Computed values

We ran DFT (r2SCAN) on GaIn3Sc4O12 (P-1) and found that its calculated E_gap is 3.77 eV.